Relaxed structures from a DFT study of W at the Σ9 (221)[1-10] symmetric tilt grain boundary in fcc Ir

They can include metastable forms and reference structures, such as a clean host or a free molecule. Learned potentials proposed many of the starting structures, and made any amorphous part.

A periodic cell (Ir151W), relaxed in r2SCAN with the first 24 atoms held:
152
Lattice="5.4376 8.1564 0 -5.4376 8.1564 0 0 0 24.9579" pbc="T T T"
Ir -3.399 6.175 0.545
Ir -0.68 6.175 0.545
Ir 2.039 6.175 0.545
Ir -0.68 14.331 0.545
Ir -4.758 8.354 1.165
Ir -2.039 8.355 1.165
Ir 0.68 8.355 1.165
Ir 3.399 8.355 1.165
Ir -0.68 2.534 1.722
Ir -3.399 10.689 1.722
Ir -0.68 10.69 1.722
Ir 2.039 10.69 1.722
Ir -2.039 6.612 23.236
Ir 0.68 6.612 23.236
Ir 3.399 6.612 23.236
Ir 0.68 14.768 23.236
Ir -0.68 4.277 23.792
Ir 2.039 4.277 23.792
Ir -0.68 12.433 23.792
Ir 2.039 12.433 23.792
Ir 0.68 2.096 24.413
Ir -2.039 10.253 24.413
Ir 0.68 10.253 24.413
Ir 3.399 10.253 24.413
Ir -2.04 4.756 2.401
Ir 0.68 4.756 2.401
Ir -2.04 12.913 2.403
Ir 0.679 12.913 2.403
Ir -3.398 7.02 3.055
Ir -0.68 7.02 3.055
Ir 2.039 7.02 3.055
Ir -0.679 15.176 3.055
Ir 0.679 1.139 3.676
Ir -2.039 9.296 3.675
Ir 0.68 9.296 3.675
Ir 3.4 9.296 3.676
Ir -0.68 3.395 4.304
Ir 2.037 3.394 4.303
Ir -0.68 11.549 4.31
Ir 2.04 11.551 4.303
Ir -2.04 5.663 4.974
Ir 0.678 5.663 4.974
Ir 3.397 5.664 4.974
Ir 0.679 13.82 4.974
Ir -3.399 7.945 5.598
Ir -0.679 7.947 5.602
Ir 2.041 7.945 5.598
Ir 4.758 7.945 5.604
Ir 0.678 2.036 6.236
Ir -2.042 10.191 6.238
Ir 0.682 10.191 6.238
Ir 3.4 10.192 6.237
Ir -0.681 4.28 6.876
Ir 2.04 4.282 6.877
Ir -0.681 12.431 6.859
Ir 2.037 12.438 6.878
Ir -2.04 6.567 7.503
Ir 0.682 6.567 7.504
Ir 3.401 6.565 7.505
Ir 0.679 14.722 7.505
Ir -3.39 8.849 8.154
Ir -0.679 8.84 8.172
Ir 2.031 8.848 8.154
Ir 4.758 8.831 8.176
Ir 0.682 2.928 8.806
Ir -2.038 11.091 8.81
Ir 0.678 11.091 8.81
Ir 3.395 11.083 8.806
Ir -3.4 5.207 9.422
Ir -0.681 5.212 9.422
Ir 2.04 5.207 9.422
Ir -0.68 13.367 9.436
Ir -4.761 7.465 10.095
Ir -2.039 7.48 10.065
Ir 0.679 7.48 10.065
Ir 3.401 7.465 10.095
Ir -0.68 1.531 10.769
Ir -3.414 9.678 10.759
Ir -0.68 9.704 10.756
Ir 2.054 9.676 10.761
Ir -2.038 3.872 11.31
Ir 0.678 3.873 11.311
Ir -2.038 12.071 11.335
Ir 0.676 12.071 11.337
Ir -3.381 6.064 11.922
Ir -0.681 6.062 11.931
Ir 2.02 6.065 11.922
W -0.681 14.228 11.951
Ir 0.684 1.99 13.032
Ir -2.038 10.138 13.017
Ir 0.68 10.139 13.017
Ir 3.396 10.146 13.033
Ir -3.403 7.963 13.644
Ir -0.68 7.962 13.642
Ir 2.042 7.963 13.643
Ir 4.758 7.974 13.628
Ir -2.042 5.623 14.197
Ir 0.678 5.623 14.196
Ir 3.379 5.611 14.172
Ir 0.695 13.767 14.172
Ir -0.681 3.402 14.888
Ir 2.039 3.401 14.883
Ir -0.681 11.551 14.886
Ir 2.036 11.557 14.884
Ir -2.04 9.291 15.532
Ir 0.68 9.29 15.532
Ir 0.684 1.142 15.554
Ir 3.394 9.298 15.554
Ir -0.68 15.171 16.142
Ir -3.401 7.022 16.157
Ir -0.68 7.016 16.154
Ir 2.042 7.022 16.157
Ir -2.042 4.763 16.785
Ir 0.682 4.764 16.785
Ir -2.033 12.919 16.786
Ir 0.673 12.918 16.786
Ir -0.68 2.495 17.459
Ir -0.68 10.649 17.453
Ir -3.398 10.651 17.455
Ir 2.037 10.651 17.455
Ir -4.76 8.361 18.081
Ir -2.039 8.363 18.08
Ir 0.679 8.363 18.081
Ir 3.4 8.36 18.082
Ir -3.4 6.118 18.718
Ir -0.68 6.118 18.718
Ir 2.04 6.118 18.718
Ir -0.68 14.274 18.719
Ir -2.039 3.874 19.358
Ir 0.68 3.873 19.358
Ir -2.04 12.027 19.356
Ir 0.681 12.027 19.356
Ir -0.68 1.586 19.984
Ir -3.4 9.742 19.982
Ir -0.68 9.74 19.98
Ir 2.04 9.742 19.982
Ir -4.758 7.476 20.654
Ir -2.04 7.475 20.653
Ir 0.68 7.475 20.653
Ir 3.398 7.476 20.655
Ir -3.4 5.22 21.28
Ir -0.68 5.22 21.279
Ir 2.04 5.22 21.28
Ir -0.68 13.377 21.28
Ir 0.681 2.944 21.902
Ir -2.039 11.101 21.899
Ir 0.68 11.1 21.899
Ir 3.398 11.101 21.902
Ir -3.398 8.836 22.555
Ir -0.679 8.836 22.555
Ir 2.039 8.836 22.555
Ir 4.759 8.836 22.555

A slab (Ir151W), relaxed in r2SCAN with the first 24 atoms held:
152
Lattice="5.4376 8.1564 0 -5.4376 8.1564 0 0 0 36.75" pbc="T T F"
Ir -2.041 6.624 16.655
Ir 0.678 6.623 16.655
Ir 3.397 6.624 16.655
Ir 0.678 14.78 16.655
Ir -0.682 4.281 17.218
Ir 2.037 4.28 17.218
Ir -0.681 12.437 17.218
Ir 2.037 12.437 17.218
Ir 0.678 2.099 17.826
Ir -2.041 10.255 17.826
Ir 0.678 10.255 17.826
Ir 3.397 10.255 17.826
Ir -3.401 6.177 18.92
Ir -0.682 6.177 18.92
Ir 2.037 6.177 18.92
Ir -0.681 14.333 18.92
Ir -4.76 8.358 19.527
Ir -2.041 8.359 19.527
Ir 0.678 8.359 19.527
Ir 3.397 8.359 19.527
Ir -0.682 2.546 20.09
Ir -3.401 10.701 20.09
Ir -0.681 10.702 20.09
Ir 2.037 10.702 20.09
Ir 0.676 1.945 6.501
Ir -2.042 10.102 6.501
Ir 0.676 10.102 6.501
Ir 3.395 10.102 6.501
Ir -3.403 7.927 7.083
Ir -0.684 7.927 7.083
Ir 2.035 7.927 7.083
Ir 4.753 7.927 7.083
Ir -2.045 5.71 7.698
Ir 0.674 5.71 7.698
Ir 3.393 5.71 7.698
Ir 0.674 13.866 7.698
Ir -0.684 3.44 8.207
Ir 2.035 3.44 8.207
Ir -0.684 11.596 8.207
Ir 2.035 11.596 8.207
Ir 0.677 1.147 8.961
Ir -2.041 9.303 8.961
Ir 0.678 9.303 8.961
Ir 3.396 9.303 8.961
Ir -3.401 7.009 9.602
Ir -0.682 7.009 9.602
Ir 2.036 7.009 9.602
Ir -0.682 15.165 9.602
Ir -2.04 4.744 10.197
Ir 0.679 4.744 10.196
Ir -2.04 12.9 10.197
Ir 0.679 12.9 10.196
Ir -0.683 2.492 10.859
Ir -3.402 10.648 10.859
Ir -0.683 10.648 10.859
Ir 2.036 10.648 10.859
Ir -4.763 8.378 11.475
Ir -2.044 8.378 11.475
Ir 0.675 8.378 11.475
Ir 3.394 8.378 11.475
Ir -3.402 6.125 12.144
Ir -0.683 6.125 12.144
Ir 2.036 6.125 12.144
Ir -0.683 14.281 12.144
Ir -2.041 3.884 12.763
Ir 0.678 3.884 12.762
Ir -2.041 12.041 12.762
Ir 0.678 12.041 12.762
Ir -0.683 1.597 13.4
Ir -3.401 9.754 13.4
Ir -0.683 9.754 13.4
Ir 2.036 9.754 13.4
Ir -4.761 7.478 14.069
Ir -2.043 7.479 14.069
Ir 0.676 7.478 14.069
Ir 3.395 7.478 14.069
Ir -3.402 5.226 14.695
Ir -0.683 5.225 14.695
Ir 2.036 5.225 14.695
Ir -0.683 13.382 14.695
Ir 0.677 2.956 15.317
Ir -2.041 11.113 15.318
Ir 0.678 11.113 15.317
Ir 3.397 11.113 15.318
Ir -3.401 8.847 15.96
Ir -0.682 8.847 15.96
Ir 2.037 8.847 15.96
Ir 4.755 8.847 15.96
Ir -2.041 4.769 20.786
Ir 0.678 4.766 20.778
Ir -2.041 12.925 20.787
Ir 0.677 12.922 20.778
Ir -3.403 7.033 21.431
Ir -0.678 7.033 21.43
Ir 2.038 7.037 21.425
Ir -0.681 15.194 21.425
Ir -2.042 9.3 22.03
Ir 0.678 1.148 22.053
Ir 0.676 9.304 22.053
Ir 3.396 9.305 22.052
Ir -0.68 3.401 22.678
Ir 2.04 3.4 22.678
Ir -0.684 11.558 22.679
Ir 2.036 11.558 22.678
Ir 0.671 5.684 23.327
Ir 3.397 5.673 23.345
Ir 0.685 13.841 23.326
Ir -2.04 5.676 23.352
Ir -3.396 7.964 23.99
Ir -0.682 7.963 23.989
Ir 2.036 7.96 23.986
Ir 4.76 7.96 23.986
Ir 0.68 2.047 24.6
Ir -2.04 10.214 24.622
Ir 0.677 10.204 24.601
Ir 3.397 10.204 24.607
Ir -0.679 4.295 25.274
Ir 2.046 4.295 25.271
Ir -0.69 12.451 25.272
Ir 2.035 12.451 25.273
Ir 0.69 6.545 25.879
Ir -2.04 6.568 25.889
Ir 3.398 6.571 25.887
Ir 0.667 14.702 25.879
Ir -3.383 8.836 26.548
Ir -0.692 8.836 26.546
Ir 2.033 8.823 26.547
Ir 4.766 8.823 26.547
Ir 0.707 2.933 27.144
Ir 0.653 11.091 27.143
Ir 3.399 11.092 27.145
W -2.04 11.077 27.213
Ir -3.404 5.232 27.783
Ir -0.676 5.232 27.783
Ir 2.049 5.204 27.782
Ir -0.691 13.36 27.781
Ir -4.752 7.544 28.532
Ir -2.04 7.523 28.544
Ir 0.671 7.545 28.534
Ir 3.397 7.522 28.526
Ir -0.693 1.639 29.041
Ir 2.046 9.796 29.042
Ir -3.392 9.793 29.07
Ir -0.693 9.793 29.07
Ir -2.042 3.856 29.653
Ir 0.68 3.857 29.673
Ir -2.041 12.002 29.668
Ir 0.675 12.014 29.674
Ir -3.406 6.032 30.24
Ir -0.674 6.033 30.24
Ir 2.029 6.056 30.235
Ir -0.673 14.211 30.236

A slab (Ir151W), relaxed in r2SCAN with the first 24 atoms held:
152
Lattice="5.4376 8.1564 0 -5.4376 8.1564 0 0 0 36.75" pbc="T T F"
Ir -2.041 6.624 16.655
Ir 0.678 6.623 16.655
Ir 3.397 6.624 16.655
Ir 0.678 14.78 16.655
Ir -0.682 4.281 17.218
Ir 2.037 4.28 17.218
Ir -0.681 12.437 17.218
Ir 2.037 12.437 17.218
Ir 0.678 2.099 17.826
Ir -2.041 10.255 17.826
Ir 0.678 10.255 17.826
Ir 3.397 10.255 17.826
Ir -3.401 6.177 18.92
Ir -0.682 6.177 18.92
Ir 2.037 6.177 18.92
Ir -0.681 14.333 18.92
Ir -4.76 8.358 19.527
Ir -2.041 8.359 19.527
Ir 0.678 8.359 19.527
Ir 3.397 8.359 19.527
Ir -0.682 2.546 20.09
Ir -3.401 10.701 20.09
Ir -0.681 10.702 20.09
Ir 2.037 10.702 20.09
Ir 0.679 1.943 6.502
Ir -2.04 10.099 6.502
Ir 0.679 10.099 6.502
Ir 3.398 10.099 6.502
Ir -3.4 7.924 7.084
Ir -0.682 7.924 7.084
Ir 2.037 7.924 7.084
Ir 4.756 7.924 7.084
Ir -2.043 5.707 7.699
Ir 0.676 5.707 7.699
Ir 3.395 5.707 7.699
Ir 0.676 13.863 7.699
Ir -0.681 3.437 8.208
Ir 2.038 3.437 8.209
Ir -0.681 11.593 8.208
Ir 2.037 11.593 8.209
Ir 0.68 1.143 8.963
Ir -2.039 9.3 8.963
Ir 0.68 9.3 8.963
Ir 3.399 9.3 8.963
Ir -3.399 7.006 9.603
Ir -0.68 7.006 9.603
Ir 2.039 7.006 9.603
Ir -0.68 15.162 9.603
Ir -2.038 4.741 10.198
Ir 0.681 4.741 10.198
Ir -2.038 12.897 10.198
Ir 0.681 12.897 10.198
Ir -0.681 2.489 10.861
Ir -3.399 10.646 10.86
Ir -0.68 10.646 10.861
Ir 2.038 10.646 10.86
Ir -4.761 8.376 11.476
Ir -2.042 8.376 11.476
Ir 0.677 8.376 11.476
Ir 3.396 8.376 11.476
Ir -3.4 6.123 12.145
Ir -0.681 6.123 12.145
Ir 2.038 6.123 12.145
Ir -0.681 14.28 12.145
Ir -2.039 3.882 12.763
Ir 0.68 3.882 12.763
Ir -2.039 12.039 12.763
Ir 0.679 12.039 12.763
Ir -0.681 1.596 13.401
Ir -3.4 9.752 13.4
Ir -0.681 9.752 13.401
Ir 2.038 9.752 13.4
Ir -4.76 7.477 14.07
Ir -2.041 7.477 14.07
Ir 0.678 7.477 14.07
Ir 3.396 7.477 14.07
Ir -3.401 5.224 14.696
Ir -0.682 5.224 14.695
Ir 2.037 5.224 14.696
Ir -0.682 13.381 14.695
Ir 0.678 2.955 15.318
Ir -2.04 11.112 15.318
Ir 0.679 11.112 15.318
Ir 3.397 11.112 15.318
Ir -3.401 8.846 15.96
Ir -0.682 8.847 15.961
Ir 2.038 8.846 15.96
Ir 4.756 8.846 15.961
Ir -2.041 4.769 20.785
Ir 0.678 4.768 20.786
Ir -2.043 12.926 20.78
Ir 0.679 12.925 20.78
Ir -3.4 7.032 21.425
Ir -0.681 7.034 21.428
Ir 2.038 7.032 21.425
Ir -0.681 15.189 21.429
Ir 0.676 1.147 22.047
Ir 3.398 9.303 22.048
Ir -2.043 9.302 22.053
Ir 0.679 9.302 22.052
Ir -0.682 3.398 22.676
Ir 2.038 3.4 22.677
Ir -0.682 11.549 22.656
Ir 2.036 11.556 22.677
Ir -2.042 5.675 23.347
Ir 0.68 5.676 23.348
Ir 3.399 5.676 23.343
Ir 0.677 13.833 23.343
Ir -3.388 7.971 23.965
Ir -0.68 7.961 23.988
Ir 2.028 7.971 23.965
Ir 4.758 7.957 23.983
Ir 0.682 2.043 24.603
Ir -2.037 10.204 24.61
Ir 0.675 10.203 24.609
Ir 3.393 10.199 24.604
Ir -0.682 4.297 25.276
Ir 2.04 4.298 25.268
Ir -0.681 12.466 25.263
Ir 2.034 12.455 25.268
Ir -2.041 6.562 25.889
Ir 0.681 6.562 25.89
Ir 3.407 6.558 25.891
Ir 0.669 14.715 25.891
Ir -3.407 8.795 26.541
Ir 2.048 8.796 26.541
Ir 4.759 8.821 26.543
Ir -0.679 8.823 26.55
Ir 0.688 2.923 27.144
Ir -2.023 11.109 27.147
Ir 0.664 11.108 27.147
Ir 3.39 11.08 27.143
Ir -3.431 5.222 27.786
Ir -0.68 5.227 27.783
Ir 2.071 5.221 27.787
W -0.68 13.363 27.858
Ir -4.763 7.494 28.515
Ir -2.045 7.521 28.533
Ir 0.681 7.522 28.532
Ir 3.4 7.497 28.516
Ir -0.684 1.622 29.034
Ir -3.393 9.803 29.041
Ir 2.027 9.802 29.041
Ir -0.683 9.784 29.059
Ir -2.023 3.844 29.658
Ir 0.658 3.843 29.659
Ir -2.031 11.999 29.68
Ir 0.667 11.999 29.68
Ir -3.402 6.02 30.243
Ir -0.681 6.025 30.237
Ir 2.039 6.021 30.242
Ir -0.681 14.178 30.264

A slab (Ir151W), relaxed in r2SCAN with the first 24 atoms held:
152
Lattice="5.4376 8.1564 0 -5.4376 8.1564 0 0 0 36.75" pbc="T T F"
Ir -2.041 6.624 16.655
Ir 0.678 6.623 16.655
Ir 3.397 6.624 16.655
Ir 0.678 14.78 16.655
Ir -0.682 4.281 17.218
Ir 2.037 4.28 17.218
Ir -0.681 12.437 17.218
Ir 2.037 12.437 17.218
Ir 0.678 2.099 17.826
Ir -2.041 10.255 17.826
Ir 0.678 10.255 17.826
Ir 3.397 10.255 17.826
Ir -3.401 6.177 18.92
Ir -0.682 6.177 18.92
Ir 2.037 6.177 18.92
Ir -0.681 14.333 18.92
Ir -4.76 8.358 19.527
Ir -2.041 8.359 19.527
Ir 0.678 8.359 19.527
Ir 3.397 8.359 19.527
Ir -0.682 2.546 20.09
Ir -3.401 10.701 20.09
Ir -0.681 10.702 20.09
Ir 2.037 10.702 20.09
Ir 0.676 1.945 6.5
Ir -2.042 10.102 6.5
Ir 0.677 10.102 6.5
Ir 3.395 10.102 6.501
Ir -3.403 7.927 7.083
Ir -0.684 7.927 7.083
Ir 2.035 7.926 7.083
Ir 4.754 7.926 7.083
Ir -2.045 5.71 7.698
Ir 0.674 5.71 7.698
Ir 3.393 5.71 7.698
Ir 0.674 13.866 7.698
Ir -0.684 3.44 8.207
Ir 2.035 3.44 8.207
Ir -0.684 11.596 8.207
Ir 2.035 11.596 8.207
Ir 0.678 1.147 8.961
Ir -2.041 9.303 8.961
Ir 0.678 9.303 8.961
Ir 3.396 9.303 8.961
Ir -3.401 7.008 9.602
Ir -0.682 7.008 9.602
Ir 2.037 7.008 9.602
Ir -0.682 15.165 9.602
Ir -2.04 4.744 10.197
Ir 0.679 4.744 10.196
Ir -2.04 12.9 10.197
Ir 0.679 12.9 10.196
Ir -0.683 2.491 10.859
Ir -3.401 10.648 10.859
Ir -0.683 10.648 10.859
Ir 2.036 10.648 10.859
Ir -4.763 8.378 11.475
Ir -2.044 8.378 11.475
Ir 0.675 8.378 11.475
Ir 3.394 8.378 11.475
Ir -3.402 6.125 12.144
Ir -0.683 6.125 12.144
Ir 2.036 6.125 12.144
Ir -0.683 14.281 12.144
Ir -2.041 3.884 12.762
Ir 0.678 3.884 12.762
Ir -2.041 12.04 12.762
Ir 0.678 12.041 12.762
Ir -0.682 1.597 13.4
Ir -3.401 9.754 13.4
Ir -0.682 9.754 13.4
Ir 2.037 9.754 13.4
Ir -4.761 7.478 14.069
Ir -2.042 7.478 14.069
Ir 0.676 7.478 14.069
Ir 3.395 7.478 14.069
Ir -3.402 5.225 14.695
Ir -0.683 5.225 14.695
Ir 2.036 5.225 14.695
Ir -0.683 13.382 14.695
Ir 0.678 2.956 15.317
Ir -2.041 11.113 15.317
Ir 0.678 11.112 15.317
Ir 3.396 11.113 15.318
Ir -3.401 8.847 15.96
Ir -0.682 8.847 15.96
Ir 2.037 8.847 15.96
Ir 4.755 8.847 15.96
Ir -2.041 4.769 20.785
Ir 0.678 4.769 20.784
Ir -2.041 12.923 20.789
Ir 0.678 12.926 20.783
Ir -3.401 7.036 21.428
Ir -0.681 7.036 21.428
Ir 2.039 7.035 21.429
Ir -0.682 15.191 21.429
Ir 0.676 1.145 22.05
Ir 0.678 9.302 22.049
Ir -2.041 9.304 22.051
Ir 3.396 9.303 22.056
Ir -0.683 3.401 22.674
Ir 2.034 3.402 22.68
Ir -0.679 11.558 22.679
Ir 2.039 11.557 22.675
Ir -2.041 5.676 23.346
Ir 0.68 5.679 23.349
Ir 3.397 5.668 23.331
Ir 0.676 13.835 23.348
Ir -3.4 7.965 23.985
Ir -0.678 7.965 23.985
Ir 2.039 7.961 23.988
Ir 4.757 7.96 23.987
Ir 0.687 2.058 24.59
Ir -2.041 10.207 24.608
Ir 0.67 10.215 24.59
Ir 3.397 10.201 24.603
Ir -0.681 4.298 25.275
Ir 2.04 4.308 25.275
Ir -0.685 12.463 25.275
Ir 2.035 12.454 25.274
Ir -2.039 6.569 25.892
Ir 0.676 6.569 25.888
Ir 3.399 6.59 25.913
Ir 0.683 14.725 25.888
Ir -3.398 8.825 26.549
Ir -0.678 8.823 26.55
Ir 2.045 8.811 26.563
Ir 4.754 8.811 26.561
Ir 0.673 2.914 27.136
Ir 0.685 11.07 27.136
Ir 3.398 11.081 27.147
Ir -2.039 11.089 27.154
Ir -3.403 5.219 27.789
Ir -0.674 5.219 27.789
Ir 2.048 5.245 27.794
Ir -0.688 13.399 27.793
Ir -4.754 7.517 28.535
Ir -2.041 7.527 28.536
Ir 0.674 7.515 28.534
W 3.398 7.497 28.555
Ir -0.701 1.618 29.05
Ir -3.413 9.792 29.047
Ir -0.67 9.793 29.047
Ir 2.055 9.777 29.052
Ir -2.04 3.845 29.662
Ir 0.678 3.862 29.664
Ir -2.041 12.009 29.672
Ir 0.677 12.018 29.664
Ir -3.391 6.032 30.241
Ir -0.686 6.032 30.243
Ir 2.07 6.034 30.267
Ir -0.711 14.191 30.266
